{"formula": "CH3NCCH2 adsorbed on Ru(10-11)", "xc": "rev-vdW-DF2", "remark": "this method missed its lab check on binding energies", "Gibbs adsorption energy within the harmonic approximation at 200 °C and 10 Pa [eV]": -2.04, "Gibbs adsorption energy within the harmonic approximation at 300 °C and 10 Pa [eV]": -1.74, "Gibbs adsorption energy within the harmonic approximation at 400 °C and 10 Pa [eV]": -1.45}
{"formula": "Al(C₂H₅)₂Cl adsorbed on the Al/Co-terminated CoAl(110) surface", "xc": "rev-vdW-DF2", "remark": "this method missed its lab check on binding energies", "Gibbs adsorption energy within the harmonic approximation at 200 °C and 10 Pa [eV]": -0.41, "Gibbs adsorption energy within the harmonic approximation at 300 °C and 10 Pa [eV]": -0.12, "Gibbs adsorption energy within the harmonic approximation at 400 °C and 10 Pa [eV]": 0.16}
{"formula": "AlH2Cp adsorbed on Al-terminated Al3Ta(110)", "xc": "RPBE//rev-vdW-DF2", "remark": "the same calculation in rev-vdW-DF2 missed its lab check on binding energies", "Gibbs adsorption energy within the harmonic approximation at 200 °C and 10 Pa [eV]": -0.15, "Gibbs adsorption energy within the harmonic approximation at 300 °C and 10 Pa [eV]": 0.14, "Gibbs adsorption energy within the harmonic approximation at 400 °C and 10 Pa [eV]": 0.42}
{"formula": "SiH₃OH(ads) on Mo(110)", "xc": "r2SCAN+rVV10//rev-vdW-DF2", "remark": "the same calculation in rev-vdW-DF2 missed its lab check on binding energies; some starts fell apart, so it may be short-lived", "Gibbs adsorption energy within the harmonic approximation at 200 °C and 10 Pa [eV]": -1.71, "Gibbs adsorption energy within the harmonic approximation at 300 °C and 10 Pa [eV]": -1.45, "Gibbs adsorption energy within the harmonic approximation at 400 °C and 10 Pa [eV]": -1.19}
{"formula": "Al(C₂H₅)₂F adsorbed on the Al/Ir-terminated IrAl(110) surface", "xc": "rev-vdW-DF2", "remark": "this method missed its lab check on binding energies", "Gibbs adsorption energy within the harmonic approximation at 200 °C and 10 Pa [eV]": -0.73, "Gibbs adsorption energy within the harmonic approximation at 300 °C and 10 Pa [eV]": -0.42, "Gibbs adsorption energy within the harmonic approximation at 400 °C and 10 Pa [eV]": -0.11}
{"formula": "HN(CH₃)₂(ads) on Rh(111)", "xc": "r2SCAN+rVV10//rev-vdW-DF2", "remark": "the same calculation in rev-vdW-DF2 missed its lab check on binding energies; the slab's lower magnetic state isn't used", "Gibbs adsorption energy within the harmonic approximation at 200 °C and 10 Pa [eV]": -0.31, "Gibbs adsorption energy within the harmonic approximation at 300 °C and 10 Pa [eV]": -0.05, "Gibbs adsorption energy within the harmonic approximation at 400 °C and 10 Pa [eV]": 0.20}
{"formula": "SiI₃OCH(CH₃)₂ surface species on C54-TiSi₂(131) with Si and Ti in the outermost layer (axis lengths a < b < c)", "xc": "optB88-vdW//rev-vdW-DF2", "remark": "the same calculation in rev-vdW-DF2 missed its lab check on binding energies; an adsorbate has partly split; some starts fell apart, so it may be short-lived", "Gibbs adsorption energy within the harmonic approximation at 200 °C and 10 Pa [eV]": -1.54, "Gibbs adsorption energy within the harmonic approximation at 300 °C and 10 Pa [eV]": -1.25, "Gibbs adsorption energy within the harmonic approximation at 400 °C and 10 Pa [eV]": -0.96}
{"formula": "CF2O adsorbed on W(110)", "xc": "RPBE//rev-vdW-DF2", "remark": "the same calculation in rev-vdW-DF2 missed its lab check on binding energies; some starts fell apart, so it may be short-lived", "Gibbs adsorption energy within the harmonic approximation at 200 °C and 10 Pa [eV]": 0.82, "Gibbs adsorption energy within the harmonic approximation at 300 °C and 10 Pa [eV]": 1.07, "Gibbs adsorption energy within the harmonic approximation at 400 °C and 10 Pa [eV]": 1.32}
{"formula": "surface-bound AlH₂Br on aluminum-terminated Al₃Ti(110)", "xc": "rev-vdW-DF2", "remark": "this method missed its lab check on binding energies", "Gibbs adsorption energy within the harmonic approximation at 200 °C and 10 Pa [eV]": -0.63, "Gibbs adsorption energy within the harmonic approximation at 300 °C and 10 Pa [eV]": -0.37, "Gibbs adsorption energy within the harmonic approximation at 400 °C and 10 Pa [eV]": -0.11}
{"formula": "H₂O on the Ru/Si-terminated CsCl-type RuSi(110) surface", "xc": "optB88-vdW//rev-vdW-DF2", "remark": "the same calculation in rev-vdW-DF2 missed its lab check on binding energies", "Gibbs adsorption energy within the harmonic approximation at 200 °C and 10 Pa [eV]": 0.62, "Gibbs adsorption energy within the harmonic approximation at 300 °C and 10 Pa [eV]": 0.82, "Gibbs adsorption energy within the harmonic approximation at 400 °C and 10 Pa [eV]": 1.02}
{"formula": "CH₃CHO(ads) on Ir(111)", "xc": "optB88-vdW//rev-vdW-DF2", "remark": "the same calculation in rev-vdW-DF2 missed its lab check on binding energies", "Gibbs adsorption energy within the harmonic approximation at 200 °C and 10 Pa [eV]": 0.49, "Gibbs adsorption energy within the harmonic approximation at 300 °C and 10 Pa [eV]": 0.77, "Gibbs adsorption energy within the harmonic approximation at 400 °C and 10 Pa [eV]": 1.05}
{"formula": "WO₂I* on Si-terminated t-WSi₂(112)", "xc": "r2SCAN+rVV10//rev-vdW-DF2", "remark": "the same calculation in rev-vdW-DF2 missed its lab check on binding energies", "Gibbs adsorption energy within the harmonic approximation at 200 °C and 10 Pa [eV]": -3.94, "Gibbs adsorption energy within the harmonic approximation at 300 °C and 10 Pa [eV]": -3.63, "Gibbs adsorption energy within the harmonic approximation at 400 °C and 10 Pa [eV]": -3.32}